Computed values

AgMn₄Se₈ in #216; Boltzmann equation in r2SCAN; mean fractional phonon linewidth ⟨Γ/ω⟩ at T = 300 K from r²SCAN: 1.4 %
Ba₂CrNbO₆ in #166, temperature: 300; Boltzmann equation in r2SCAN; mean fractional phonon linewidth ⟨Γ/ω⟩ at T = 300 K from r²SCAN: 2.0 %; Wigner coherence term as a fraction of the total lattice thermal conductivity at 300 K (r2SCAN, Boltzmann transport): 11.17 %
Dy₂Ti₂O₇ in #227; Boltzmann equation in r2SCAN; mean fractional phonon linewidth ⟨Γ/ω⟩ at T = 300 K from r²SCAN: 20.3 %
matlockite PbClF; Boltzmann equation in r2SCAN; mean fractional phonon linewidth ⟨Γ/ω⟩ at T = 300 K from r²SCAN: 10.7 %
Ag3HfTe4 in P-43m; Boltzmann equation in r2SCAN; mean fractional phonon linewidth ⟨Γ/ω⟩ at T = 300 K from r²SCAN: 3.9 %
Sc₂SiSe in #141, temperature: 300; Boltzmann equation in r2SCAN; mean fractional phonon linewidth ⟨Γ/ω⟩ at T = 300 K from r²SCAN: 0.5 %
Gd₃YO₆ in #148; Boltzmann equation in r2SCAN; mean fractional phonon linewidth ⟨Γ/ω⟩ at T = 300 K from r²SCAN: 1.7 %
Li2Ni3F8 in P4332, temperature: 300; Boltzmann equation in r2SCAN; mean fractional phonon linewidth ⟨Γ/ω⟩ at T = 300 K from r²SCAN: 1.6 %; Wigner coherence term as a fraction of the total lattice thermal conductivity at 300 K (r2SCAN, Boltzmann transport): 10.34 %
Tl₂AlF₅ in #123; Boltzmann equation in r2SCAN; mean fractional phonon linewidth ⟨Γ/ω⟩ at T = 300 K from r²SCAN: 20.5 %
Sc2SiTe in I41/amd, temperature: 300; Boltzmann equation in r2SCAN; mean fractional phonon linewidth ⟨Γ/ω⟩ at T = 300 K from r²SCAN: 1.2 %
BaAg₂SiSe₄ in #23, temperature: 300; Boltzmann equation in r2SCAN; mean fractional phonon linewidth ⟨Γ/ω⟩ at T = 300 K from r²SCAN: 11.7 %
Ba3V2O8 in R-3m; Boltzmann equation in r2SCAN; mean fractional phonon linewidth ⟨Γ/ω⟩ at T = 300 K from r²SCAN: 8.0 %
Li3LuBr6 in C2; Boltzmann equation in r2SCAN; mean fractional phonon linewidth ⟨Γ/ω⟩ at T = 300 K from r²SCAN: 29.7 %
Ag₂CuSbSe₄ in #82, temperature: 300; Boltzmann equation in r2SCAN; mean fractional phonon linewidth ⟨Γ/ω⟩ at T = 300 K from r²SCAN: 9.5 %
HgCd₄O₅ in #87; Boltzmann equation in r2SCAN; mean fractional phonon linewidth ⟨Γ/ω⟩ at T = 300 K from r²SCAN: 10.5 %
Y₄In₂N in #139, temperature: 300; Boltzmann equation in r2SCAN; mean fractional phonon linewidth ⟨Γ/ω⟩ at T = 300 K from r²SCAN: 3.4 %; Wigner coherence term as a fraction of the total lattice thermal conductivity at 300 K (r2SCAN, Boltzmann transport): 3.38 %